| Formula | Symmetry | Case | Method | Atomic volume [Å3/atom] |
|---|---|---|---|---|
| PbCdSn<sub>4</sub>S<sub>6</sub> | P2/m | under 8 GPa | DFT (r2SCAN) | 21.8 |